DFT results

Formula & Symmetry & Theory & Result \\
\hline
ScGe3As5 & P3m1, #156 & r2SCAN+rVV10 & density ρ 5.13 g cm⁻³; energy relative to the most stable decomposition products 62 meV atom⁻¹; energy of cohesion 3.86 eV per atom; N(EF) 0.14 per eV per atom \\
Zn3Ir4RhMg2Y2 & Pm, #6 & r2SCAN meta-GGA & density ρ 10.68 g cm⁻³; energy relative to the most stable decomposition products 32 meV atom⁻¹; energy of cohesion 4.77 eV per atom; N(EF) 0.50 per eV per atom \\
Ba3GaTiN4 & Cmcm & r2SCAN meta-GGA & density ρ 4.83 g cm⁻³; energy relative to the most stable decomposition products 141 meV atom⁻¹; energy of cohesion 4.58 eV per atom; N(EF) 0.10 per eV per atom \\
Y5C3As & Pbam, #55 & r2SCAN meta-GGA & density ρ 5.17 g cm⁻³; energy of cohesion 5.87 eV per atom; N(EF) 0.02 per eV per atom \\
Ni9CuO10 & P-1, #2 & r2SCAN+U+rVV10 & density ρ 6.87 g cm⁻³; energy relative to the most stable decomposition products 18 meV atom⁻¹ \\
Rh3CrO6 & P21/c, #14 & r2SCAN+U & density ρ 7.47 g cm⁻³; energy relative to the most stable decomposition products 3 meV atom⁻¹ \\
Mn3ScP3 & P21/m, #11 & r2SCAN+rVV10 & density ρ 4.87 g cm⁻³; energy relative to the most stable decomposition products 256 meV atom⁻¹; energy of cohesion 4.26 eV per atom; N(EF) 0.34 per eV per atom \\
Ca2RuO5 & P21/c & r2SCAN meta-GGA & density ρ 4.34 g cm⁻³; energy relative to the most stable decomposition products 35 meV atom⁻¹; energy of cohesion 5.26 eV per atom \\